compound; symmetry; system; method; remark; result
a single Ir adatom at a B step (with a triangular microfacet) of Au(111); -; -; transition-state theory on PBEsol with r2SCAN+rVV10's prefactor; "the same calculation in r2SCAN+rVV10 missed its lab check on barriers; the adatom is metastable, as it's lower once it enters or rearranges the surface; functionals disagree on its spin; the prefactor is assumed, and may be tenfold off"; "rate per path of hopping along the step's foot (25 °C) 84 s⁻¹; rate per path of hopping along the step's foot (100 °C) 10000 s⁻¹; rate per path of hopping along the step's foot (250 °C) 2.5e+06 s⁻¹; rate per path of hopping along the step's foot (400 °C) 5.2e+07 s⁻¹"
Ge(100)-p(2×2) (clean, buckled dimers); -; C atom (bonded to 2 O and C, and to Ge of the surface) of intact adsorbed CF3COOH, adsorbate coverage of 0.78 per nm²; HSE06 ΔSCF on r2SCAN+rVV10 geometries; not checked against measurements; core-level C 1s binding-energy shift (relative to C bonded to 2 O and C in gaseous CF3COOH) -5.05 eV
Ga substituting for Si near the SiO2/Al0.25Ga0.75N interfaces on both polar faces; -; 6.0 Å on the a-SiO2 side of interface 1, Al0.25Ga0.75N(0001) metal face, site bonded to 4 O atoms; TASK; "one site in one model; includes a wider rearrangement of the stack; involves a charge at which the stack's own anions bond to each other; the same calculation in HSE06 missed its lab check"; effective correlation energy U (charge 0) 0.83 eV
amorphous Si3N4 slab with 4.3 F/nm² and 4.3 NH/nm² on its surface; -; "O atom (in O2; bonded to O, and to N of the surface) of reacted O2 (split into O (on N) and O (on Si)), adsorbate coverage of 0.86 per nm²"; HSE06 ΔSCF on r2SCAN+rVV10 geometries; "not checked against measurements; one small patch, and a learned potential made the glass; the surface is metastable, as it has a lower form; other products may be lower; less sure, as electrons probably drifted into a level that the hole pulls down"; core-level O 1s binding-energy shift (relative to O bonded to 2 H in gaseous H2O) -0.87 eV
shorted capacitor of polar (Pca21) ZrO2 (001) on Ti-ended TiN(111) and under Mo(110); -; 8 cation planes thick, rock-salt TiN and bcc Mo strained to fit the film, abrupt single-domain model, polarization counted from cubic fluorite, at the bottom electrode; RPBE on r2SCAN+rVV10 geometries; "the same calculation in r2SCAN+rVV10 missed its lab check; a band edge is near the Fermi level in r2SCAN+rVV10, so carriers may spill into the film; electrons in the film probably pin an interface's barrier; includes any change in the interface's bonding"; change in the electron barrier on polarization switching (pointing away from the electrode minus toward it) 0.56 eV
ordered Hf0.5Zr0.5O2; Pc, #7; N_O center, O site, 2 Hf + 2 Zr neighbours at a mean 2.19 Å, net moment 1 μB at charge +6 and 0 μB at charge +5; HISS; "it has rearranged away from the named sites; one charge is never the lowest (negative U); an unsure charge correction; a lower structure may be missing; from an extrapolated curve; such values missed their lab check"; "relaxation energy (charge +5, from the geometry of charge +6) 1.46 eV; Huang Rhys factor (charge +5, from the geometry of charge +6) 45"
bare monoclinic-phase ZrO2 (-111) substrate; -; C atom (bonded to 3 H and S) of intact adsorbed MeSH, adsorbate coverage of 0.75 per nm²; r2SCAN on r2SCAN+rVV10 geometries; at best metastable, as a reacted form is lower; "Bader charge of C (ground state) -0.07 e; Bader charge of C (with the core hole, counting its charge) -1.12 e; adsorbate's gain of Bader electrons with the core hole (which overstates the charge transfer) 0.17"
InGaZnO4 (R3m) containing 3.1×10²¹ cm⁻³ of Pb_Zn defects (25% of Zn sites); -; crystalline, Ga and Zn in distinct layers, ordered neutral dopants, lattice constants fixed at pristine r2SCAN values, dopant site symmetry m, SOC neglected; DFT-r2SCAN; "not checked against measurements; the host is distorted throughout the cell"; "shift of the valence band edge on doping (aligned at the host's cores) -0.303 eV; spectral weight kept by the valence band edge 78 %; share of the valence band edge on Pb 1.0 %"
zirconium; P63/mmc, #194; Cr solute; PBEsol on r2SCAN geometries; the same calculation in r2SCAN missed its lab check; equilibrium activation energy of diffusion as an interstitial, from its most stable site 0.84 eV
non-crystalline SiO2 on top of a single MoS2 monolayer; -; "S vacancy with added 2 F (charge +2; 1.2 Å into the monolayer MoS2 from the interface; nearest its centre are F at 1.3 Å, Mo at 2.2 Å and S at 2.2 Å) in a stack"; PBEsol on HSE06+D3(BJ) geometries; "atoms' shifts narrowly missed their lab check; one small model of the interface"; "initial-state Mo 3d binding-energy shift caused by the defect (one atom 2.2 Å from the defect's centre) 1.39 eV; initial-state S 2p binding-energy shift caused by the defect (one atom 2.2 Å from the defect's centre) 3.61 eV; initial-state S 2p binding-energy shift caused by the defect (one atom 2.7 Å from the defect's centre) 1.07 eV; initial-state S 2p binding-energy shift caused by the defect (one atom 2.9 Å from the defect's centre) 1.06 eV; initial-state Mo 3d binding-energy shift caused by the defect (one atom 2.9 Å from the defect's centre) 1.26 eV; initial-state Mo 3d binding-energy shift caused by the defect (one atom 3.4 Å from the defect's centre, the lower in value of 2 sorts there) 1.00 eV"
α-In2Se3-like monolayer Ga2S3; -; at +1% biaxial strain, in a form with both metals fourfold, on the polar form's lattice; DFT-PBEsol; not checked against measurements; energy relative to the polar form 108.28 meV per 5-atom cell
yttrium monosilicide; Cmcm, #63; random distribution of silicon vacancies, Mott two-current model, 6.2 in every 100 lattice sites, equivalent to 12% of Si sites, spins initialized ferromagnetically, lattice vibrations neglected, direction-averaged; LDA + Kubo-Greenwood on PBEsol geometries; "spin mixing could raise it; relaxed without spin"; "residual resistivity 137 μΩ cm; residual resistivity per defect concentration 22 μΩ cm per % of sites"